At the DFT (r2SCAN) level, an Y(Ba) center in BaLaTi2O6 (P4/mmm) (1 in 4) shows a density of states within about 0.4 eV of the Fermi level of 0.321 states/eV per atom.